{"formula": "ScMo2In4", "sg": "I4/mmm", "xc": "PBEsol+DMFT", "largest paramagnetic-state d-shell local moment at long times [μB]": 0.206, "largest instantaneous d-electron local moment [μB]": 1.801, "quasiparticle mass renormalization": 1.144}
{"formula": "orthorhombic AgGaSc (100) surface", "sg": "Immm, orthorhombic", "case": "8.9 Å thick", "xc": "r²SCAN", "electronic density of states near the Fermi level (within about 0.2 eV) [states/eV per atom]": 0.745}
{"formula": "La2MnNiO6", "sg": "P21/c", "case": "(010) surface, 10.8 Å film", "xc": "GGA-PBEsol", "ionization potential [eV]": 4.87}
{"formula": "monoclinic Sb₃SnTe₆", "sg": "Cm, monoclinic", "xc": "HSE06+D3(BJ)", "remark": "doubtful: it includes the strain energy of another functional's geometry", "formation enthalpy [eV/atom]": -0.13}
{"formula": "rhombohedral Ta₇V₆", "sg": "R3̄m, rhombohedral", "xc": "r2SCAN+rVV10", "V/N [Å³/atom]": 15.9}
{"formula": "tetragonal LiNi₂Sc₄Zn", "sg": "P4/mmm, tetragonal", "xc": "r²SCAN", "V/N [Å³/atom]": 17.4}
{"formula": "BaZrN2", "case": "(100) film, about 10 Å thick, with Sr for the outermost Ba", "xc": "sX-LDA", "ionization potential [eV]": 3.43}
{"formula": "triclinic AlGa₃N₂Sb₂", "sg": "P1, triclinic", "case": "neutral nitrogen vacancy (V_N) (site 2 of 4), 32-atom simulation cell", "xc": "SCAN+rVV10", "electronic density of states near the Fermi level (within about 0.4 eV) [states/eV per atom]": 0.205}
{"formula": "tetragonal AlGa₂LaMg (100) surface", "sg": "I4̄m2, tetragonal", "case": "8.6 Å thick", "xc": "LDA", "remark": "doubtful: it includes the strain energy of another functional's geometry", "E_surf [J/m²]": 1.23}
{"formula": "tetragonal Cu₂MgSnTe₄", "sg": "I4̄2m, tetragonal", "case": "gallium atom occupying a tin lattice site (Ga_Sn), 1 in every 4 substituted", "xc": "MACE-MPA-0 (machine-learned potential)", "substitutional energy [eV]": -0.30}
{"formula": "HfZr2PtTe8", "sg": "P3m1", "case": "Se substituting for Te (site 3 of 8), 1 in 32", "xc": "HSE06+D3(BJ)", "substitutional energy [eV]": -0.62}
{"formula": "tetragonal Hf₃P", "sg": "I4̄, tetragonal", "xc": "r²SCAN", "electronic density of states near the Fermi level (within about 0.4 eV) [states/eV per atom]": 0.603}